First-principles data

beta-Si₃N₄, Mg dopant on a Si site next to a Mg dopant on a Si site (Mg_{Si}–Mg_{Si}) | r²SCAN (remark: Mg_Si–Mg_Si(-4) may not be converged) | ΔE relative to the closest pair (lowest found, q = -4, d = 3.89 Å): -0.92 eV
LiBa3Ru2O9 [Cmcm], (001) surface, ending in Li over BaO3, from the bulk band edges | HSE06 | electron affinity χ: 4.2 eV
(0001) rhombohedral La₆WO₁₂ surface [R-3], outermost layer 3 O, subsurface 3 O and 3 La | r²SCAN | surface energy γ: 0.7 J m-2
rock-salt KF, Schottky pair | HSE06 | formation energy at infinite separation (fully ionized defects): 2.29 eV
Cs2RbGe2Br7 [C2/m], Br vacancy, site 2b at 0 0.5 0 | r2SCAN+rVV10 with HSE06 band edges (remark: further charges may be stable) | number of unpaired spins in charge state +1: 0.00 | number of unpaired spins in charge state 0: 1 | number of unpaired spins in charge state -1: 0.00
cubic Bi₃Al₅O₁₂ [Ia-3d], O self-interstitial (Oᵢ) | r2SCAN with HSE06 band edges | (0/-2) thermodynamic transition level above the valence band edge: 1.37 eV | (0/-2) thermodynamic transition level below the conduction band edge: 2.99 eV
melilite-type Ba₂MgSi₂O₇, N dopant on an O site (N_{O}), 2c site (0, 0.5, 0.86) | DD-RSH-CAM | (+1/0) thermodynamic transition level above the valence band edge: 2.41 eV | donor ionization energy (+1/0): 6.13 eV | acceptor ionization energy (0/-1): 4.33 eV | (0/-1) thermodynamic transition level below the conduction band edge: 4.21 eV
monoclinic SrGa₂Si₂O₈ [C2/c], F dopant on an O site (F_{O}), 8f site at (0.14, 0.46, 0.39) | HSE06 | (+1/-1) thermodynamic transition level above the valence band edge: 4.59 eV | (+1/-1) thermodynamic transition level below the conduction band edge: 1.27 eV
Zn2TaN3 [Cmc21], interstitial N | HSE06 | (-1/-3) thermodynamic transition level above the valence band edge: 3.47 eV | (-1/-3) thermodynamic transition level below the conduction band edge: 0.03 eV
Na3SbO4 [P2/c], (10-1) surface, ending in O over O and Na3Sb, from the bulk band edges | r²SCAN | electron affinity χ: 2.4 eV
(10-10) trigonal Pt₂Al₃ surface [P-3m1], outermost layer Al, subsurface PtAl | r²SCAN | work function φ: 3.9 eV
RhSbP [P21/c], P vacancy | DD-RSH-CAM | acceptor ionization energy (0/-1): 0.00 eV | (0/-1) thermodynamic transition level below the conduction band edge: 0.46 eV